Computed values

## Nb2BAs (P63/mmc), spin-orbit: if heavy
r2SCAN results
ρph(300 K) along the most conductive axis: 20.37 μΩ-cm
resistivity anisotropy ρ_max/ρ_min: 2.20
ρph(77 K) from Ziman's formula (r2SCAN, with any SOC correction): 2.96 μΩ-cm
temperature coefficient of the phonon-limited resistivity at 300 K (r2SCAN, with any spin-orbit correction): 0.428 % per K
Drude relaxation time at 300 K (r2SCAN, with any spin-orbit correction): 15.8 fs
plasma frequency (r2SCAN, with any SOC correction): 3.11 eV

## VMn2Co3Ge3 (Amm2)
PBEsol results
ρph(300 K) along the most conductive axis: 82.14 μΩ-cm
average phonon-limited current spin polarization: 24 %
unsigned mean current spin polarisation with phonon scattering alone: 24 %
maximum spin polarization of the phonon-limited current over all directions: 71 %

## MnRhTe (F-43m)
PBEsol results
ρph(300 K) along the most conductive axis: 42.81 μΩ-cm
average phonon-limited current spin polarization: 100 %
unsigned mean current spin polarisation with phonon scattering alone: 100 %
maximum spin polarization of the phonon-limited current over all directions: 100 %

## Ti2InC (P63/mmc)
PBEsol results
ρph(300 K) along the most conductive axis: 8.35 μΩ-cm
resistivity anisotropy ρ_max/ρ_min: 4.71
resistivity due to phonon scattering at 77 K, calculated with Ziman's formula: 1.01 μΩ-cm
temperature coefficient of resistivity (TCR) due to electron-phonon scattering at 300 K: 0.430 % per K
electron mean free time in the Drude model at 300 K: 34.3 fs
PBEsol plasma energy: 3.55 eV

## Al₅GaSc₂ (P4/mmm, no. 123)
PBEsol results
ρph(300 K) along the most conductive axis: 7.68 μΩ-cm
resistivity anisotropy ρ_max/ρ_min: 1.01
resistivity due to phonon scattering at 77 K, calculated with Ziman's formula: 0.69 μΩ-cm
temperature coefficient of resistivity (TCR) due to electron-phonon scattering at 300 K: 0.400 % per K
electron mean free time in the Drude model at 300 K: 19.6 fs
PBEsol plasma energy: 5.70 eV

## CoMnNi₆ (Fm3̄m, no. 225)
PBEsol results
ρph(300 K) along the most conductive axis: 3.43 μΩ-cm
average phonon-limited current spin polarization: 86 %
unsigned mean current spin polarisation with phonon scattering alone: 86 %
maximum spin polarization of the phonon-limited current over all directions: 86 %

## B₂NZr₂ (R3̄m, no. 166)
PBEsol results
ρph(300 K) along the most conductive axis: 10.60 μΩ-cm
resistivity anisotropy ρ_max/ρ_min: 1.19
resistivity due to phonon scattering at 77 K, calculated with Ziman's formula: 0.74 μΩ-cm
temperature coefficient of resistivity (TCR) due to electron-phonon scattering at 300 K: 0.476 % per K
electron mean free time in the Drude model at 300 K: 11.9 fs
PBEsol plasma energy: 5.89 eV

## HfMnFe2Co4 (I4/mmm)
PBEsol results
ρph(300 K) along the most conductive axis: 23.23 μΩ-cm
average phonon-limited current spin polarization: 83 %
unsigned mean current spin polarisation with phonon scattering alone: 83 %
maximum spin polarization of the phonon-limited current over all directions: 86 %

## B₄MgN₄Sc₅ (R3̄m, no. 166)
PBEsol results
ρph(300 K) along the most conductive axis: 19.93 μΩ-cm
resistivity anisotropy ρ_max/ρ_min: 69.41
resistivity due to phonon scattering at 77 K, calculated with Ziman's formula: 0.83 μΩ-cm
temperature coefficient of resistivity (TCR) due to electron-phonon scattering at 300 K: 0.553 % per K
electron mean free time in the Drude model at 300 K: 27.2 fs
PBEsol plasma energy: 2.46 eV

## Sc₃Se₄ (Cmmm, no. 65)
r2SCAN results
ρph(300 K) along the most conductive axis: 27.19 μΩ-cm

## As₂Co₂Rb (I4/mmm, no. 139)
r2SCAN results
ρph(300 K) along the most conductive axis: 16.48 μΩ-cm
resistivity anisotropy ρ_max/ρ_min: 8.04
electrical resistivity due to phonon scattering at 77 K, calculated with Ziman's formula and the r2SCAN functional: 3.55 μΩ-cm
phonon-limited (1/ρ)(dρ/dT) at T = 300 K from r2SCAN: 0.366 % per K
r2SCAN Drude scattering time τ at 300 K: 22.0 fs
ħω_p (r²SCAN): 3.09 eV

## Cu₂GeMg (Pnma, no. 62)
r2SCAN results
ρph(300 K) along the most conductive axis: 26.62 μΩ-cm

## As₂C₁₂Y₃ (P3̄m1, no. 164), spin-orbit: if heavy
r2SCAN results
ρph(300 K) along the most conductive axis: 12.81 μΩ-cm
resistivity anisotropy ρ_max/ρ_min: 2.90
ρph(77 K) from Ziman's formula (r2SCAN, with any SOC correction): 2.18 μΩ-cm
temperature coefficient of the phonon-limited resistivity at 300 K (r2SCAN, with any spin-orbit correction): 0.443 % per K
Drude relaxation time at 300 K (r2SCAN, with any spin-orbit correction): 18.7 fs
plasma frequency (r2SCAN, with any SOC correction): 3.99 eV

## V2MnFe5 (P4/mmm)
PBEsol results
ρph(300 K) along the most conductive axis: 24.65 μΩ-cm
average phonon-limited current spin polarization: -7 %
unsigned mean current spin polarisation with phonon scattering alone: 7 %
maximum spin polarization of the phonon-limited current over all directions: 7 %

## HfZr5C6 (C2/m)
r2SCAN results
ρph(300 K) along the most conductive axis: 17.40 μΩ-cm

## B₄CoSc (Pbam, no. 55)
PBEsol results
ρph(300 K) along the most conductive axis: 31.22 μΩ-cm
resistivity anisotropy ρ_max/ρ_min: 1.19
resistivity due to phonon scattering at 77 K, calculated with Ziman's formula: 1.40 μΩ-cm
temperature coefficient of resistivity (TCR) due to electron-phonon scattering at 300 K: 0.522 % per K
electron mean free time in the Drude model at 300 K: 16.8 fs
PBEsol plasma energy: 2.92 eV

## FeGa (P4/mmm, no. 123)
PBEsol results
ρph(300 K) along the most conductive axis: 45.94 μΩ-cm
unsigned mean current spin polarisation with phonon scattering alone: 0.00 %
maximum spin polarization of the phonon-limited current over all directions: 0.00 %

## HfCo7 (P4/mmm)
PBEsol results
ρph(300 K) along the most conductive axis: 11.18 μΩ-cm
average phonon-limited current spin polarization: 77 %
unsigned mean current spin polarisation with phonon scattering alone: 77 %
maximum spin polarization of the phonon-limited current over all directions: 79 %

## CoFe₆Ti (I4/mmm, no. 139)
PBEsol results
ρph(300 K) along the most conductive axis: 10.39 μΩ-cm
average phonon-limited current spin polarization: 6 %
unsigned mean current spin polarisation with phonon scattering alone: 6 %
maximum spin polarization of the phonon-limited current over all directions: 15 %

## Ca₂N₂Zr (P3̄m1, no. 164), spin-orbit: if heavy
r2SCAN results
ρph(300 K) along the most conductive axis: 10.75 μΩ-cm
resistivity anisotropy ρ_max/ρ_min: 17.02
ρph(77 K) from Ziman's formula (r2SCAN, with any SOC correction): 1.15 μΩ-cm
temperature coefficient of the phonon-limited resistivity at 300 K (r2SCAN, with any spin-orbit correction): 0.448 % per K
Drude relaxation time at 300 K (r2SCAN, with any spin-orbit correction): 24.3 fs
plasma frequency (r2SCAN, with any SOC correction): 3.59 eV

## BaNa₂O (P4/nmm, no. 129), spin-orbit: if heavy
r2SCAN results
ρph(300 K) along the most conductive axis: 5.74 μΩ-cm
resistivity anisotropy ρ_max/ρ_min: 544.58
ρph(77 K) from Ziman's formula (r2SCAN, with any SOC correction): 1.60 μΩ-cm
temperature coefficient of the phonon-limited resistivity at 300 K (r2SCAN, with any spin-orbit correction): 0.352 % per K
Drude relaxation time at 300 K (r2SCAN, with any spin-orbit correction): 40.4 fs
plasma frequency (r2SCAN, with any SOC correction): 3.76 eV

## Cu4AlSi (P21/m), spin-orbit: if heavy
r2SCAN results
ρph(300 K) along the most conductive axis: 4.86 μΩ-cm
resistivity anisotropy ρ_max/ρ_min: 1.88
ρph(77 K) from Ziman's formula (r2SCAN, with any SOC correction): 0.92 μΩ-cm
temperature coefficient of the phonon-limited resistivity at 300 K (r2SCAN, with any spin-orbit correction): 0.380 % per K
Drude relaxation time at 300 K (r2SCAN, with any spin-orbit correction): 23.5 fs
plasma frequency (r2SCAN, with any SOC correction): 5.44 eV

## NSr₂ (R3̄m, no. 166), spin-orbit: if heavy
r2SCAN results
ρph(300 K) along the most conductive axis: 5.80 μΩ-cm
resistivity anisotropy ρ_max/ρ_min: 16.20
ρph(77 K) from Ziman's formula (r2SCAN, with any SOC correction): 1.15 μΩ-cm
temperature coefficient of the phonon-limited resistivity at 300 K (r2SCAN, with any spin-orbit correction): 0.385 % per K
Drude relaxation time at 300 K (r2SCAN, with any spin-orbit correction): 84.9 fs
plasma frequency (r2SCAN, with any SOC correction): 2.61 eV

## Na₂O₆TaW (R3̄, no. 148)
PBEsol results
ρph(300 K) along the most conductive axis: 10.92 μΩ-cm
resistivity anisotropy ρ_max/ρ_min: 1.03
resistivity due to phonon scattering at 77 K, calculated with Ziman's formula: 0.74 μΩ-cm
temperature coefficient of resistivity (TCR) due to electron-phonon scattering at 300 K: 0.497 % per K
electron mean free time in the Drude model at 300 K: 25.8 fs
PBEsol plasma energy: 4.12 eV

## Co₆FeNi (Fm3̄m, no. 225)
PBEsol results
ρph(300 K) along the most conductive axis: 2.59 μΩ-cm
average phonon-limited current spin polarization: 93 %
unsigned mean current spin polarisation with phonon scattering alone: 93 %
maximum spin polarization of the phonon-limited current over all directions: 93 %

## Sc2ZnB6 (Pbam)
PBEsol results
ρph(300 K) along the most conductive axis: 8.33 μΩ-cm
resistivity anisotropy ρ_max/ρ_min: 4.96
resistivity due to phonon scattering at 77 K, calculated with Ziman's formula: 0.74 μΩ-cm
temperature coefficient of resistivity (TCR) due to electron-phonon scattering at 300 K: 0.540 % per K
electron mean free time in the Drude model at 300 K: 22.0 fs
PBEsol plasma energy: 3.58 eV

## Cu₄KSe₃ (P4/mmm, no. 123), spin-orbit: if heavy
r2SCAN results
ρph(300 K) along the most conductive axis: 60.62 μΩ-cm
resistivity anisotropy ρ_max/ρ_min: 4.47
ρph(77 K) from Ziman's formula (r2SCAN, with any SOC correction): 17.78 μΩ-cm
temperature coefficient of the phonon-limited resistivity at 300 K (r2SCAN, with any spin-orbit correction): 0.343 % per K
Drude relaxation time at 300 K (r2SCAN, with any spin-orbit correction): 11.7 fs
plasma frequency (r2SCAN, with any SOC correction): 2.26 eV

## RuRh3Be16Al4 (P3m1)
PBEsol results
ρph(300 K) along the most conductive axis: 16.88 μΩ-cm
resistivity anisotropy ρ_max/ρ_min: 2.29
resistivity due to phonon scattering at 77 K, calculated with Ziman's formula: 0.99 μΩ-cm
temperature coefficient of resistivity (TCR) due to electron-phonon scattering at 300 K: 0.536 % per K
electron mean free time in the Drude model at 300 K: 38.2 fs
PBEsol plasma energy: 2.48 eV

## Cu2ZnAl (P4/mmm)
r2SCAN results
ρph(300 K) along the most conductive axis: 4.91 μΩ-cm
resistivity anisotropy ρ_max/ρ_min: 1.07
electrical resistivity due to phonon scattering at 77 K, calculated with Ziman's formula and the r2SCAN functional: 0.88 μΩ-cm
phonon-limited (1/ρ)(dρ/dT) at T = 300 K from r2SCAN: 0.362 % per K
r2SCAN Drude scattering time τ at 300 K: 14.7 fs
ħω_p (r²SCAN): 8.04 eV

## L10 CoPt (P4/mmm, no. 123)
PBEsol results
ρph(300 K) along the most conductive axis: 3.62 μΩ-cm
average phonon-limited current spin polarization: 69 %
unsigned mean current spin polarisation with phonon scattering alone: 69 %
maximum spin polarization of the phonon-limited current over all directions: 72 %